SevenNet-l3i5 (machine-learned potential) gives monoclinic Ga2Si2O7 (#14) a V/N of 11 Å^3/atom. SevenNet-l3i5 (machine-learned potential) gives trigonal Rb2MgCrH6 (#164) a V/N of 17 Å^3/atom. r2SCAN+D3(BJ) gives orthorhombic ordered TiBr2.5I0.5 (#38) a V/N of 30 Å^3/atom. DFT-PBEsol gives monoclinic NbV3As4Te4 (#5) a V/N of 19 Å^3/atom.